## gas-phase ligand exchange Ni(CH2CHCH2)Cp + Al(C2H5)3 → Ni(C2H5)Cp + Al(CH2CHCH2)(C2H5)2
PBE0-D3(BJ)//ωB97X-D3(BJ) results
remark: not checked against measurements; spin-contaminated
enthalpy change at 298 K from the separated reactants to the singlet activated complex of step 2 of 2: 73.8 kJ mol⁻¹

## splitting of SiCl2CH3* into CH3* + SiCl2* on the mixed cobalt/silicon-terminated CoSi2(110) surface
harmonic transition-state theory on optB88-vdW//rev-vdW-DF2 results
remark: the same calculation in rev-vdW-DF2 missed its lab check on barriers
log10 kf(200 °C) in s⁻¹: 1.3
log10 kf(300 °C) in s⁻¹: 3.2
log10 kf(400 °C) in s⁻¹: 4.5
log10 of the backward rate constant in site⁻¹ s⁻¹ at 300 °C and unit coverages: 5.8

## Sb monomer at an A step (square microfacet) on Al(111)
r2SCAN+rVV10 results
shortest distance to an Al atom at the bottom of the step: 2.75 angstrom
Hirshfeld spin moment, absolute value, at the step's foot: 0.00 μ_B

## pristine monoclinic ZrO2(-111), surface Zr atom (bonded to 6 O, and to Cl of the adsorbate; 1.4 Å below the adsorbate-free surface's top heavy atom) beside intact adsorbed Cl2, coverage 0.75 per nm²
HSE06 ΔSCF on r2SCAN+rVV10 geometries results
remark: its lab check passed, but had no case like this; its calibration, in a metal, may not carry over; at best metastable, as a reacted form is lower; less sure for a transition metal in a compound
BE(Zr 3d5/2) relative to E_vac of the surface prior to adsorption (single-line experimental calibration): 186.78 eV

## reaction Zr(CH2)(CH3)Cp2* → Zr(CH3)Cp2* + CH2* on Si-terminated ZrSi2(021) (axes c < a < b)
harmonic transition-state theory on r2SCAN+rVV10//rev-vdW-DF2 results
remark: the same calculation in rev-vdW-DF2 missed its lab check on barriers
log10 kf(200 °C) in s⁻¹: 6.7
log10 kf(300 °C) in s⁻¹: 7.5
log10 kf(400 °C) in s⁻¹: 8.1
log10 of the backward rate constant in site⁻¹ s⁻¹ at 300 °C and unit coverages: 7.9

## the gas-phase ligand exchange In(CH3)Cl2 + Al(CH3)3 → In(CH3)2Cl + Al(CH3)2Cl
ωB97X-D3(BJ) results
entropy of reaction at 298 K and 1 bar: 6.1 J/(mol K)
vibrational zero-point term in ΔrH: 2.6 kJ mol⁻¹

## gallium interstitial in amorphous Ir45Ta55, relaxed from the largest voids, mean over sites
PBEsol on r2SCAN geometries results
remark: the same calculation in r2SCAN missed its lab check; a learned potential made the glass; single hops understate the barrier to diffusion
lowest hopping barrier (single jump): 1.41 eV

## trinickel silicide (Pm-3m), point defect Pd_Si, rich limits set by the pure elements or spontaneous vacancies, ignoring other compounds
r²SCAN results
remark: not checked against measurements
dissolution energy of Pd from bulk Pd (Ni-rich): 1.26 eV
dissolution energy of Pd from bulk Pd (Si-rich): 3.00 eV

## transition state of the gas-phase ligand exchange SiH(N(CH3)2)3 + SiH2Cl2 → SiHCl(N(CH3)2)2 + SiH2ClN(CH3)2, singlet path
ωB97X-D3(BJ) results
distance between the Si and N atoms of the bond being broken: 2.14 angstrom
Si-N Mayer bond order (breaking bond): 0.51
distance between the Si and Cl atoms of the bond being broken: 2.68 angstrom
Si-Cl Mayer bond order (breaking bond): 0.27
incipient Si–Cl bond distance: 2.25 angstrom
Mayer bond order of the incipient Si···Cl bond: 0.78

## oxidative addition RhCl(CO)2(g) + GeH4(g) → RhH(GeH3)Cl(CO)2(g)
transition-state theory with Eckart tunneling on PW6B95-D3(BJ)//ωB97X-D3(BJ) results
remark: the same calculation in ωB97M-V missed its lab check on rates; in ωB97M-V at 300 °C it's limited by collisions, so only an upper bound; overstated, as the saddle lies below the reactants; may be far slower at low pressure
log10(k∞/cm³ molecule⁻¹ s⁻¹) at 100 °C: -9.5
log10(k∞/cm³ molecule⁻¹ s⁻¹) at 200 °C: -9.5
log10(k∞/cm³ molecule⁻¹ s⁻¹) at 300 °C: -9.4
log10(k∞/cm³ molecule⁻¹ s⁻¹) at 400 °C: -9.5

## amorphous 1:1:4 indium-gallium-zinc oxide, In atom (bonded to 5 O; to 6 O without the defect; 3.86 Å from the defect) at an O vacancy holding one H (charge -1; as H on metal; the missing O was bonded to 1 In and 2 Zn; nearest metals Zn at 1.6 Å, Zn at 1.8 Å, In at 1.8 Å, Zn at 2.8 Å and In at 2.9 Å)
HSE06 on r2SCAN geometries results
remark: such values missed their lab check, which had only other elements; a learned potential made the glass; metals trap two of the electrons, and in HSE06 such forms are almost never as stable as charge +1
C_Q(¹¹⁵In): 176 MHz

## aqueous [Zr(C6H4NO2)(OH)(H2O)5]²⁺, dodecahedral, singlet, ligand bound by 1 carboxyl O and 1 ring N; ligand, in any protonation state: picolinate
B3LYP-D4/C-PCM with no outer waters results
highest ν_harm: 3820 cm⁻¹